Computed values

Compound, Space group, Case, Functional, Remark, Result
rhombohedral LaAlO3, R-3c, "Mg on Al's site next to a vacancy of Al, in its lowest form at each charge", r2SCAN, "rough, as the host's stress is far from linear; not checked against measurements", "lowest diagonal component of the elastic dipole tensor in its principal axes, for charge state -2 and a Fermi level at the valence band edge (positive if it swells the crystal) 2.5 eV; elastic dipole P_mid (intermediate eigenvalue, positive for outward expansion of the crystal), charge -2, EF = VBM 20.8 eV; highest elastic dipole principal value for the defect with charge -2, Fermi level at the top of the valence band (expansion positive) 24.0 eV"
4H-SiC, P63mc, "substitutional S impurity at the C site adjacent to a native C interstitial, in its lowest form at each charge", HSE06, not checked against measurements, "lowest diagonal component of the elastic dipole tensor in its principal axes, for charge state +1 and a Fermi level at the valence band edge (positive if it swells the crystal) 12.3 eV; elastic dipole P_mid (intermediate eigenvalue, positive for outward expansion of the crystal), charge +1, EF = VBM 25.1 eV; highest elastic dipole principal value for the defect with charge +1, Fermi level at the top of the valence band (expansion positive) 53.3 eV"
monoclinic HfO2, P21/c, "Ba on Hf's site next to F on O's site, in its lowest form at each charge", r2SCAN, not checked against measurements, "lowest diagonal component of the elastic dipole tensor in its principal axes, for charge state -3 and a Fermi level at the valence band edge (positive if it swells the crystal) 22.8 eV; elastic dipole P_mid (intermediate eigenvalue, positive for outward expansion of the crystal), charge -3, EF = VBM 26.5 eV; highest elastic dipole principal value for the defect with charge -3, Fermi level at the top of the valence band (expansion positive) 35.0 eV"
HfZrO4, Pc, "W on Hf's site next to a vacancy of O, an ordered alloy, in its lowest form at each charge", HSE06, the spin is unsure; not checked against measurements, "lowest diagonal component of the elastic dipole tensor in its principal axes, for charge state +2 and a Fermi level at the valence band edge (positive if it swells the crystal) -12.7 eV; elastic dipole P_mid (intermediate eigenvalue, positive for outward expansion of the crystal), charge +2, EF = VBM -9.6 eV; highest elastic dipole principal value for the defect with charge +2, Fermi level at the top of the valence band (expansion positive) 0.7 eV"
wurtzite GaN, -, "substitutional S impurity at the N site adjacent to the Ga vacancy, in its lowest form at each charge", r2SCAN, the spin is unsure; not checked against measurements, "lowest diagonal component of the elastic dipole tensor in its principal axes, for charge state +1 and a Fermi level at the valence band edge (positive if it swells the crystal) 5.7 eV; elastic dipole P_mid (intermediate eigenvalue, positive for outward expansion of the crystal), charge +1, EF = VBM 15.4 eV; highest elastic dipole principal value for the defect with charge +1, Fermi level at the top of the valence band (expansion positive) 15.4 eV"
low quartz (SiO2), -, "substitutional C impurity at the O site adjacent to Na at an interstitial site, in its lowest form at each charge", HSEsol, the supercell may bias an open shell's anisotropy; not checked against measurements, lowest principal elastic dipole moment at charge 0 (positive sign: defect expands the lattice) 1.4 eV; middle principal value of the elastic dipole tensor Pij at q = 0 (positive = expands the crystal) 4.4 eV; largest principal value of the elastic dipole tensor in charge state 0 (positive for lattice expansion) 8.7 eV
cubic BAs, F-43m, "substitutional Ti impurity at the B site, in its lowest form at each charge", DD-r²SCAN, not checked against measurements, lowest principal elastic dipole moment at charge 0 (positive sign: defect expands the lattice) 17.6 eV; middle principal value of the elastic dipole tensor Pij at q = 0 (positive = expands the crystal) 17.6 eV; largest principal value of the elastic dipole tensor in charge state 0 (positive for lattice expansion) 21.6 eV
zinc-blende GaAs, F-43m, "Si on As's site next to a vacancy of As, in its lowest form at each charge", DD-r²SCAN, -, "lowest diagonal component of the elastic dipole tensor in its principal axes, for charge state +2 and a Fermi level at the valence band edge (positive if it swells the crystal) 8.5 eV; elastic dipole P_mid (intermediate eigenvalue, positive for outward expansion of the crystal), charge +2, EF = VBM 9.9 eV; highest elastic dipole principal value for the defect with charge +2, Fermi level at the top of the valence band (expansion positive) 10.4 eV"
BN, F-43m, "C on N's site next to S on N's site, in its lowest form at each charge", HSE06, not checked against measurements, "lowest diagonal component of the elastic dipole tensor in its principal axes, for charge state +1 and a Fermi level at the valence band edge (positive if it swells the crystal) 20.7 eV; elastic dipole P_mid (intermediate eigenvalue, positive for outward expansion of the crystal), charge +1, EF = VBM 30.1 eV; highest elastic dipole principal value for the defect with charge +1, Fermi level at the top of the valence band (expansion positive) 31.5 eV"
Au, Fm-3m, "Nb on Au's site next to a vacancy of Au, in the lowest form on its migration path", PBEsol, this method missed its lab check, "minimum principal component of the elastic dipole tensor (positive = expansive) -7.3 eV; intermediate eigenvalue of the elastic dipole tensor (positive for lattice expansion) -7.1 eV; highest principal component of the elastic dipole tensor, P_max (positive for expansion of the host) -7.1 eV"
wurtzite ZnO, -, "substitutional In impurity at the Zn site adjacent to the Zn vacancy, in its lowest form at each charge", DD-r²SCAN, not checked against measurements, lowest principal elastic dipole moment at charge 0 (positive sign: defect expands the lattice) 1.9 eV; middle principal value of the elastic dipole tensor Pij at q = 0 (positive = expands the crystal) 8.4 eV; largest principal value of the elastic dipole tensor in charge state 0 (positive for lattice expansion) 9.1 eV
α-quartz GeO2, P3121, "substitutional F impurity at the O site adjacent to a substitutional Hf impurity at the Ge site, in its lowest form at each charge", DD-r²SCAN, not checked against measurements, "lowest diagonal component of the elastic dipole tensor in its principal axes, for charge state +1 and a Fermi level at the valence band edge (positive if it swells the crystal) -1.0 eV; elastic dipole P_mid (intermediate eigenvalue, positive for outward expansion of the crystal), charge +1, EF = VBM 3.0 eV; highest elastic dipole principal value for the defect with charge +1, Fermi level at the top of the valence band (expansion positive) 6.7 eV"
MgO (magnesium oxide), Fm-3m, "substitutional N impurity at the O site adjacent to a substitutional Na impurity at the Mg site, in its lowest form at each charge", DD-r²SCAN, the supercell may bias an open shell's anisotropy; not checked against measurements, "lowest diagonal component of the elastic dipole tensor in its principal axes, for charge state -1 and a Fermi level at the valence band edge (positive if it swells the crystal) 8.9 eV; elastic dipole P_mid (intermediate eigenvalue, positive for outward expansion of the crystal), charge -1, EF = VBM 9.6 eV; highest elastic dipole principal value for the defect with charge -1, Fermi level at the top of the valence band (expansion positive) 9.6 eV"
cubic Sc2O3, Ia-3, "substitutional N impurity at the O site adjacent to the O vacancy, in its lowest form at each charge", DD-r²SCAN, not checked against measurements, "lowest diagonal component of the elastic dipole tensor in its principal axes, for charge state +1 and a Fermi level at the valence band edge (positive if it swells the crystal) -0.3 eV; elastic dipole P_mid (intermediate eigenvalue, positive for outward expansion of the crystal), charge +1, EF = VBM 6.4 eV; highest elastic dipole principal value for the defect with charge +1, Fermi level at the top of the valence band (expansion positive) 7.0 eV"
β-Ga2O3, C2/m, "Fe on Ga's site next to Zn on Ga's site, in its lowest form at each charge", r2SCAN, the supercell may bias an open shell's anisotropy; not checked against measurements, lowest principal elastic dipole moment at charge 0 (positive sign: defect expands the lattice) -1.1 eV; middle principal value of the elastic dipole tensor Pij at q = 0 (positive = expands the crystal) 1.8 eV; largest principal value of the elastic dipole tensor in charge state 0 (positive for lattice expansion) 3.8 eV
cubic GaP, -, "substitutional Cd impurity at the Ga site adjacent to the Ga vacancy, in its lowest form at each charge", DD-r²SCAN, not checked against measurements, "lowest diagonal component of the elastic dipole tensor in its principal axes, for charge state -2 and a Fermi level at the valence band edge (positive if it swells the crystal) -21.7 eV; elastic dipole P_mid (intermediate eigenvalue, positive for outward expansion of the crystal), charge -2, EF = VBM 1.1 eV; highest elastic dipole principal value for the defect with charge -2, Fermi level at the top of the valence band (expansion positive) 2.6 eV"
diamond cubic Si, -, "substitutional Bi adjacent to substitutional Se, in its lowest form at each charge", HSE06, -, "lowest diagonal component of the elastic dipole tensor in its principal axes, for charge state +1 and a Fermi level at the valence band edge (positive if it swells the crystal) 7.9 eV; elastic dipole P_mid (intermediate eigenvalue, positive for outward expansion of the crystal), charge +1, EF = VBM 7.9 eV; highest elastic dipole principal value for the defect with charge +1, Fermi level at the top of the valence band (expansion positive) 17.5 eV"
zinc-blende ZnSe, -, "substitutional In impurity at the Zn site adjacent to the Se vacancy, in its lowest form at each charge", DD-r²SCAN, the pair may not be bound; not checked against measurements, "lowest diagonal component of the elastic dipole tensor in its principal axes, for charge state +3 and a Fermi level at the valence band edge (positive if it swells the crystal) 16.5 eV; elastic dipole P_mid (intermediate eigenvalue, positive for outward expansion of the crystal), charge +3, EF = VBM 16.8 eV; highest elastic dipole principal value for the defect with charge +3, Fermi level at the top of the valence band (expansion positive) 16.8 eV"
cubic Y2O3, -, "substitutional Hf impurity at the Y site adjacent to a substitutional N impurity at the O site, in its lowest form at each charge", HSE06, not checked against measurements, lowest principal elastic dipole moment at charge 0 (positive sign: defect expands the lattice) -6.8 eV; middle principal value of the elastic dipole tensor Pij at q = 0 (positive = expands the crystal) -6.1 eV; largest principal value of the elastic dipole tensor in charge state 0 (positive for lattice expansion) -2.7 eV
α-Al2O3, R-3c, "Cl on O's site next to Zn on Al's site, in its lowest form at each charge", HSE06, not checked against measurements, lowest principal elastic dipole moment at charge 0 (positive sign: defect expands the lattice) 18.2 eV; middle principal value of the elastic dipole tensor Pij at q = 0 (positive = expands the crystal) 25.7 eV; largest principal value of the elastic dipole tensor in charge state 0 (positive for lattice expansion) 34.0 eV
CaF2, Fm-3m, "interstitial Ge, in the lowest form on its migration path", PBEsol, depends on the cell's size; not checked against measurements, "lowest diagonal component of the elastic dipole tensor in its principal axes, for charge state +2 and a Fermi level at the valence band edge (positive if it swells the crystal) 12.3 eV; elastic dipole P_mid (intermediate eigenvalue, positive for outward expansion of the crystal), charge +2, EF = VBM 12.3 eV; highest elastic dipole principal value for the defect with charge +2, Fermi level at the top of the valence band (expansion positive) 12.8 eV"
rutile SnO2, P42/mnm, "Ta on Sn's site next to Zn on Sn's site, in its lowest form at each charge", DD-r²SCAN, the supercell may bias an open shell's anisotropy; not checked against measurements, lowest principal elastic dipole moment at charge 0 (positive sign: defect expands the lattice) -5.5 eV; middle principal value of the elastic dipole tensor Pij at q = 0 (positive = expands the crystal) -2.6 eV; largest principal value of the elastic dipole tensor in charge state 0 (positive for lattice expansion) 8.1 eV
sinoite (Si2N2O), -, "substitutional C impurity at the N site adjacent to the N vacancy, in its lowest form at each charge", DD-r²SCAN, the supercell may bias an open shell's anisotropy; not checked against measurements, "lowest diagonal component of the elastic dipole tensor in its principal axes, for charge state -1 and a Fermi level at the valence band edge (positive if it swells the crystal) -10.9 eV; elastic dipole P_mid (intermediate eigenvalue, positive for outward expansion of the crystal), charge -1, EF = VBM 4.4 eV; highest elastic dipole principal value for the defect with charge -1, Fermi level at the top of the valence band (expansion positive) 17.1 eV"
anatase TiO2, I41/amd, "interstitial Ru, in the lowest form on its migration path", HSE06, a rival form or path lies close; the supercell may bias an open shell's anisotropy; not checked against measurements, "lowest diagonal component of the elastic dipole tensor in its principal axes, for charge state +4 and a Fermi level at the valence band edge (positive if it swells the crystal) 18.1 eV; elastic dipole P_mid (intermediate eigenvalue, positive for outward expansion of the crystal), charge +4, EF = VBM 26.0 eV; highest elastic dipole principal value for the defect with charge +4, Fermi level at the top of the valence band (expansion positive) 30.5 eV"